DFT results

orthorhombic Al$_{3}$Te$_{3}$I (Pnma, #62) by r2SCAN+rVV10 -> dE_g/dP -47.7 meV/GPa, calculated V(dE_g/dV) 0.76 eV, calculated a$_{V}$ (lowest direct gap) 0.96 eV, modulus of hydrostatic compression 16.0 GPa
trigonal Rb$_{3}$PbMn$_{2}$Br$_{9}$ (P$\bar{3}$m1, #164) by r2SCAN+U+rVV10 -> E$_{f}$ -1.5 eV/atom
Mg6Au5 (Immm) by DFT (r2SCAN) -> average QTAIM charge of Mg 1.58 e, average QTAIM charge of Au -1.90 e
hexagonal Ta$_{3}$AsS$_{3}$ (P6$_{3}$/m, #176) by DFT (r2SCAN) -> absorption cross section per unit volume of a small sphere in water from 400 to 700 nm 14 μm²/μm³, absorption cross section per unit volume of a small sphere in water from 700 to 1350 nm 6.8 μm²/μm³